DFT results

- ferroelectric orthorhombic HfO2, complex formed by a Si-for-Hf substitution and the O vacancy, charge -1, spin 1/2, on the O site with 3 Hf at a mean 2.10 Å, about C1 symmetry, nucleus: O with 3 Hf at 2.02 to 2.09 Å, 3.05 Å from the atom with the most spin: r²SCAN on HSE06 geometries (remark: the electron may be partly the host's own; in a test radical the isotropic part was over 25% off the all-electron value) isotropic ¹⁷O hyperfine coupling a -14.2 MHz, axial ¹⁷O hyperfine coupling b (A∥ = a + 2b) -1.60 MHz
- α-Al2O3 [R-3c, #167], complex formed by a Zn-for-Al substitution and a H interstitial, charge +2, spin 1, about C1 symmetry, nucleus: O with 4 Al at 1.87 to 2.02 Å, 2.49 Å from the atom with the most spin: r²SCAN on HSE06 geometries (remark: in a test radical the isotropic part was over 25% off the all-electron value) isotropic ¹⁷O hyperfine coupling a -11.9 MHz, axial ¹⁷O hyperfine coupling b (A∥ = a + 2b) -12.5 MHz
- monoclinic ZrO2, Rh-for-Zr substitution, charge -2, spin 1/2, about C1 symmetry, nucleus: O with 3 Zr at 2.08 to 2.15 Å, 2.85 Å from the atom with the most spin: PBEsol on HSE06 geometries (remark: this charge is never the stable one) isotropic ¹⁷O hyperfine coupling a -3.99 MHz, axial ¹⁷O hyperfine coupling b (A∥ = a + 2b) -1.07 MHz, quadrupole coupling eQVzz/h of ¹⁷O 1.76 MHz, net spin on the atom (in its Voronoi cell) 0.006 electrons
- ordered Hf0.5Zr0.5O2 [Pc, #7], complex formed by a Ga-for-Hf substitution and a Sc-for-Hf substitution, polar orthorhombic phase, Hf and Zr in alternate (001) planes, charge -1, spin 1/2, about C1 symmetry, nucleus: O with 1 Sc at 2.05 Å, 1 Zr at 2.11 Å and 1 Hf at 2.17 Å, 2.69 Å from the atom with the most spin: DD-PBE0 on HSE06 geometries (remark: this charge is never the stable one) isotropic ¹⁷O hyperfine coupling a -12.3 MHz, axial ¹⁷O hyperfine coupling b (A∥ = a + 2b) -11.6 MHz, quadrupole coupling eQVzz/h of ¹⁷O 1.58 MHz, net spin on the atom (in its Voronoi cell) 0.067 electrons
- indium gallium zinc oxide (InGaZnO4) [P2/m, #10], complex formed by a W-for-In substitution and Zn on the Ga site, Ga and Zn ordered in rows, charge +1, spin 1/2, on the In site with 6 O at a mean 2.19 Å, about C1 symmetry, nucleus: O with 1 W at 1.99 Å, 1 Zn at 2.07 Å and 2 In at 2.23 Å, 1.99 Å from the atom with the most spin: DD-PBE0 on HSE06 geometries isotropic ¹⁷O hyperfine coupling a -2.03 MHz, axial ¹⁷O hyperfine coupling b (A∥ = a + 2b) -6.05 MHz, quadrupole coupling eQVzz/h of ¹⁷O 1.27 MHz, net spin on the atom (in its Voronoi cell) 0.046 electrons